Calculated properties

We ran r²SCAN with half a core hole on an O atom (neighbours Zn at 2.04 Å (which has 4 O), In at 2.14 Å (6 O), In at 2.17 Å (6 O), In at 2.21 Å (6 O)) in amorphous oxide of In and Zn in the atomic ratio 2:1 (non-defective cell, melt-quench realization 8, spectrum broadened by 1 eV, photon energies calibrated using the experimental ZnO peak) (remark: such values missed their lab check; a learned potential made the glass) and found that its onset energy of the oxygen K-edge NEXAFS spectrum at the 0.25 Mb level is 531.67 eV, its centre of gravity of the oxygen K-edge X-ray absorption spectrum over 528–548 eV is 538.66 eV, its O K-edge XANES peak energy (peak 1 of 4) is 533.6 eV, its E_peak (O K-edge XAS, 2nd of 4 peaks) is 535.7 eV, its E_peak (O K-edge absorption, peak 3 of 4) is 537.7 eV and its O K-edge XAS peak position (4th of 4 peaks) is 540.0 eV.

We ran LAK with a full core hole on r²SCAN geometries on an O atom (neighbours Ga at 1.82 Å (which has 4 O), Ga at 1.84 Å (5 O), In at 2.14 Å (6 O)) in amorphous oxide of In and Ga in the atomic ratio 3:1 (non-defective cell, melt-quench realization 7, spectrum broadened by 1 eV, photon energies calibrated using the experimental ZnO peak) (remark: such values missed their lab check; a learned potential made the glass) and found that its onset energy of the oxygen K-edge NEXAFS spectrum at the 0.25 Mb level is 532.46 eV, its centre of gravity of the oxygen K-edge X-ray absorption spectrum over 528–548 eV is 538.83 eV, its O K-edge XANES peak energy (peak 1 of 2) is 535.4 eV and its E_peak (O K-edge XAS, 2nd of 2 peaks) is 539.9 eV.

When an O atom (neighbours Ga at 1.87 Å (which has 4 O), In at 2.08 Å (5 O), In at 2.19 Å (6 O); 3.76 Å from the defect) at an O vacancy (charge 0; the missing O was bonded to 2 In, 1 Ga and 1 Zn; nearest metals Zn at 1.5 Å, Ga at 1.6 Å, In at 2.7 Å, In at 2.7 Å and Zn at 3.2 Å) in amorphous indium gallium zinc oxide with an atomic ratio of In:Ga:Zn = 2:1:2 (1 eV line broadening, absolute energy scale set by the measured peak of ZnO) is calculated with r²SCAN with half a core hole (remark: such values missed their lab check; a learned potential made the glass), the onset energy of the oxygen K-edge NEXAFS spectrum at the 0.25 Mb level is 531.64 eV, the centre of gravity of the oxygen K-edge X-ray absorption spectrum over 528–548 eV is 538.51 eV, the O K-edge XANES peak energy (peak 1 of 3) is 533.5 eV, the E_peak (O K-edge XAS, 2nd of 3 peaks) is 537.8 eV and the E_peak (O K-edge absorption, peak 3 of 3) is 546.3 eV.

When an O atom (neighbours Ga at 1.98 Å (which has 6 O), In at 2.10 Å (6 O), In at 2.14 Å (6 O)) in amorphous In-Ga oxide (In:Ga = 2:1) (defect-free, quenched sample 2, 1 eV broadening, energy scale calibrated to ZnO's measured peak) is calculated with r²SCAN with a full core hole (remark: such values missed their lab check; a learned potential made the glass), the onset energy of the oxygen K-edge NEXAFS spectrum at the 0.25 Mb level is 531.05 eV, the centre of gravity of the oxygen K-edge X-ray absorption spectrum over 528–548 eV is 538.40 eV, the O K-edge XANES peak energy (peak 1 of 4) is 533.6 eV, the E_peak (O K-edge XAS, 2nd of 4 peaks) is 537.4 eV, the E_peak (O K-edge absorption, peak 3 of 4) is 540.0 eV and the O K-edge XAS peak position (4th of 4 peaks) is 545.7 eV.

When an O atom (of a hydroxyl; neighbours Ga at 1.88 Å (which has 4 O), Ga at 1.90 Å (4 O); H at 1.003 Å; 1.0 Å from the defect) at interstitial H (charge +1; as a hydroxyl; nearest metals Ga at 2.4 Å, Ga at 2.5 Å, Zn at 2.8 Å, Zn at 2.8 Å and Ga at 3.0 Å) in amorphous oxide of Ga and Zn in the atomic ratio 1:1 (1 eV line broadening, absolute energy scale set by the measured peak of ZnO) is calculated with r²SCAN with half a core hole (remark: such values missed their lab check; a learned potential made the glass), the onset energy of the oxygen K-edge NEXAFS spectrum at the 0.25 Mb level is 534.55 eV, the centre of gravity of the oxygen K-edge X-ray absorption spectrum over 528–548 eV is 540.61 eV, the O K-edge XANES peak energy (peak 1 of 2) is 539.8 eV and the E_peak (O K-edge XAS, 2nd of 2 peaks) is 541.4 eV.

We ran r²SCAN with a full core hole on an O atom (neighbours Ga at 1.87 Å (which has 4 O), Ga at 1.93 Å (4 O), Ga at 2.01 Å (4 O); 1.69 Å from the defect) at an O vacancy (charge +2; the missing O was bonded to 3 Ga; nearest metals Ga at 1.7 Å, Ga at 2.1 Å, Ga at 2.2 Å, Ga at 2.4 Å and Ga at 3.2 Å) in amorphous oxide of In and Ga in the atomic ratio 1:5 (1 eV line broadening, absolute energy scale set by the measured peak of ZnO) (remark: such values missed their lab check; a learned potential made the glass) and found that its onset energy of the oxygen K-edge NEXAFS spectrum at the 0.25 Mb level is 532.81 eV, its centre of gravity of the oxygen K-edge X-ray absorption spectrum over 528–548 eV is 538.39 eV, its O K-edge XANES peak energy (peak 1 of 2) is 534.5 eV and its E_peak (O K-edge XAS, 2nd of 2 peaks) is 537.6 eV.

We ran LAK with a full core hole on r²SCAN geometries on an O atom (of a hydroxyl; neighbours In at 2.15 Å (which has 5 O), In at 2.34 Å (6 O), In at 2.52 Å (5 O); H at 0.978 Å; 0.98 Å from the defect) at interstitial H (charge +1; as a hydroxyl; nearest metals In at 2.6 Å, In at 2.7 Å, In at 2.8 Å, In at 2.9 Å and Ga at 3.1 Å) in amorphous indium gallium zinc oxide with an atomic ratio of In:Ga:Zn = 4:2:3 (1 eV line broadening, absolute energy scale set by the measured peak of ZnO) (remark: such values missed their lab check; a learned potential made the glass) and found that its onset energy of the oxygen K-edge NEXAFS spectrum at the 0.25 Mb level is 533.30 eV, its centre of gravity of the oxygen K-edge X-ray absorption spectrum over 528–548 eV is 538.99 eV, its O K-edge XANES peak energy (peak 1 of 2) is 535.5 eV and its E_peak (O K-edge XAS, 2nd of 2 peaks) is 547.3 eV.

When an O atom (neighbours In at 2.14 Å (which has 5 O), In at 2.15 Å (4 O), In at 2.16 Å (4 O); 1.53 Å from the defect) at an O vacancy (charge +2; the missing O was bonded to 4 In; nearest metals In at 1.7 Å, In at 2.5 Å, In at 2.7 Å, In at 2.7 Å and Zn at 3.5 Å) in amorphous oxide of In and Zn in the atomic ratio 1:1 (1 eV line broadening, absolute energy scale set by the measured peak of ZnO) is calculated with r²SCAN with a full core hole (remark: such values missed their lab check; a learned potential made the glass; the structure isn't a minimum in HSE06), the onset energy of the oxygen K-edge NEXAFS spectrum at the 0.25 Mb level is 531.07 eV, the centre of gravity of the oxygen K-edge X-ray absorption spectrum over 528–548 eV is 538.01 eV, the O K-edge XANES peak energy (peak 1 of 2) is 532.2 eV and the E_peak (O K-edge XAS, 2nd of 2 peaks) is 537.8 eV.

We ran r²SCAN with half a core hole on an O atom (neighbours In at 1.99 Å (which has 5 O), In at 2.07 Å (5 O), In at 2.11 Å (5 O)) in amorphous oxide of In and Zn in the atomic ratio 5:1 (non-defective cell, melt-quench realization 2, spectrum broadened by 1 eV, photon energies calibrated using the experimental ZnO peak) (remark: such values missed their lab check; a learned potential made the glass) and found that its onset energy of the oxygen K-edge NEXAFS spectrum at the 0.25 Mb level is 531.26 eV, its centre of gravity of the oxygen K-edge X-ray absorption spectrum over 528–548 eV is 538.60 eV, its O K-edge XANES peak energy (peak 1 of 4) is 533.1 eV, its E_peak (O K-edge XAS, 2nd of 4 peaks) is 537.6 eV, its E_peak (O K-edge absorption, peak 3 of 4) is 540.1 eV and its O K-edge XAS peak position (4th of 4 peaks) is 544.7 eV.

We ran r²SCAN with a full core hole on an O atom (neighbours Ga at 1.83 Å (which has 4 O), In at 2.10 Å (5 O), In at 2.16 Å (5 O)) in amorphous indium gallium zinc oxide with an atomic ratio of In:Ga:Zn = 1:2:1 (non-defective cell, melt-quench realization 7, spectrum broadened by 1 eV, photon energies calibrated using the experimental ZnO peak) (remark: such values missed their lab check; a learned potential made the glass) and found that its onset energy of the oxygen K-edge NEXAFS spectrum at the 0.25 Mb level is 532.00 eV, its centre of gravity of the oxygen K-edge X-ray absorption spectrum over 528–548 eV is 538.57 eV, its O K-edge XANES peak energy (peak 1 of 3) is 533.6 eV, its E_peak (O K-edge XAS, 2nd of 3 peaks) is 536.4 eV and its E_peak (O K-edge absorption, peak 3 of 3) is 545.8 eV.

We ran r²SCAN with half a core hole on an O atom (neighbours Zn at 1.96 Å (which has 4 O), In at 2.10 Å (6 O), Zn at 2.14 Å (4 O), In at 2.20 Å (6 O)) in amorphous InGaZnO4 (cooled at 270 K/ps) (defect-free, quenched sample 6, 1 eV broadening, energy scale calibrated to ZnO's measured peak) (remark: such values missed their lab check; a learned potential made the glass) and found that its onset energy of the oxygen K-edge NEXAFS spectrum at the 0.25 Mb level is 531.83 eV, its centre of gravity of the oxygen K-edge X-ray absorption spectrum over 528–548 eV is 538.52 eV, its O K-edge XANES peak energy (peak 1 of 2) is 534.1 eV and its E_peak (O K-edge XAS, 2nd of 2 peaks) is 538.1 eV.

We ran r²SCAN with a full core hole on an O atom (of a hydroxyl; neighbours Zn at 2.11 Å (which has 4 O), In at 2.17 Å (5 O), In at 2.34 Å (6 O); H at 0.980 Å; 0.98 Å from the defect) at interstitial H (charge +1; as a hydroxyl; nearest metals Zn at 2.4 Å, In at 2.5 Å, Zn at 2.7 Å, In at 2.8 Å and Ga at 2.8 Å) in amorphous indium gallium zinc oxide with an atomic ratio of In:Ga:Zn = 3:1:2 (1 eV line broadening, absolute energy scale set by the measured peak of ZnO) (remark: such values missed their lab check; a learned potential made the glass) and found that its onset energy of the oxygen K-edge NEXAFS spectrum at the 0.25 Mb level is 533.69 eV, its centre of gravity of the oxygen K-edge X-ray absorption spectrum over 528–548 eV is 538.77 eV, its O K-edge XANES peak energy (peak 1 of 2) is 535.8 eV and its E_peak (O K-edge XAS, 2nd of 2 peaks) is 538.2 eV.